DFT results

calcium thioaluminate (CaAl$_{2}$S$_{4}$) (space group Cccm, No. 66) by PBEsol → elastic Debye temperature 389.1 K
AgLaMoO$_{8}$W (space group I-4, No. 82) by PET-OMAD-S (machine-learned potential) → elastic Debye temperature 238.8 K
NaPt$_{2}$S$_{3}$ (space group R-3m, No. 166) by PBEsol → elastic Debye temperature 190.7 K
Na2CoSnO4 (space group P2/m, monoclinic) by PBEsol → elastic Debye temperature 494.4 K
CdMg$_{2}$Se$_{4}$Zn (space group I-4, No. 82) by PBEsol → elastic Debye temperature 226.1 K
AlAs$_{2}$Ga$_{4}$Sb$_{3}$ (space group Imm2, No. 44) by PBEsol → elastic Debye temperature 285.5 K
Hg$_{2}$MgS$_{4}$Zn (space group R3m, No. 160) by PBEsol → elastic Debye temperature 214.6 K
CdSSe$_{2}$Zn$_{2}$ (space group I-4m2, No. 119) by PBEsol → elastic Debye temperature 250.5 K
CuHfIr$_{2}$ (space group P4/mmm, No. 123) by LDA → elastic Debye temperature 350.6 K
LaPd2Si (space group R-3m) by HISS → elastic Debye temperature 219.2 K
Lu2S2O6ClF (space group Pm) by SevenNet-0 (machine-learned potential) → elastic Debye temperature 268.5 K
TaZnGaMg (space group I-4m2) by HSE06 → elastic Debye temperature 319.8 K
PbS$_{4}$Si (space group I-4, No. 82) by PBEsol → elastic Debye temperature 174.3 K
Ba2TaNO3 (space group Cmcm) by PBEsol → elastic Debye temperature 367.2 K
HfZrAg2 (space group P4mm) by HSE06 → elastic Debye temperature 283.2 K
In5GaP2Bi4 (space group C2) by PBEsol → elastic Debye temperature 171.0 K
CoGa$_{2}$Ru (space group P4/mmm, No. 123) by PBEsol → elastic Debye temperature 466.8 K
Au$_{2}$CrInO$_{4}$ (space group C2/m, No. 12) by PET-OMat-S (machine-learned potential) (remark: not the ground state) → elastic Debye temperature 284.7 K
RhS$_{6}$Sc$_{3}$ (space group R-3, No. 148) by vdW-DF2 → elastic Debye temperature 412.5 K
BaPtZn (space group P-6m2, No. 187) by PBEsol → elastic Debye temperature 173.5 K
AsCd$_{4}$CsP$_{2}$ (space group P4/mmm, No. 123) by SG4 → elastic Debye temperature 195.4 K
CIn$_{2}$S (space group P-4m2, No. 115) by PBEsol → elastic Debye temperature 314.3 K
AsMg$_{2}$PSr (space group P3m1, No. 156), superlattice with 1/1 periodicity by PET-MAD-S 1.6 (machine-learned potential) → elastic Debye temperature 401.2 K
Cu$_{3}$Ni$_{3}$Pt$_{2}$ (space group Fmmm, No. 69) by HSEsol (remark: doubtful) → elastic Debye temperature 315.9 K
Hf$_{4}$Si$_{4}$TaW$_{3}$ (space group I-42m, No. 121) by PET-OMat-S (machine-learned potential) → elastic Debye temperature 278.1 K
Ag$_{2}$S$_{3}$Si (space group Cc, No. 9) by PBEsol → elastic Debye temperature 233.8 K
Ru$_{3}$TaTi (space group Cmcm, No. 63) by PBEsol → elastic Debye temperature 399.4 K
AsIn$_{3}$P$_{2}$ (space group Pmn2$_{1}$, No. 31) by PBEsol → elastic Debye temperature 273.6 K
CsLiSe$_{2}$Zn (space group I-4m2, No. 119) by PBEsol → elastic Debye temperature 226.9 K
CsFH$_{2}$Mg (space group P4/mmm, No. 123) by PBEsol → elastic Debye temperature 387.0 K
BeMgP$_{4}$Sn$_{2}$ (space group I-4, No. 82) by PBEsol → elastic Debye temperature 364.9 K
AlLi$_{2}$O$_{4}$Y (space group I-42m, No. 121) by PBEsol → elastic Debye temperature 548.9 K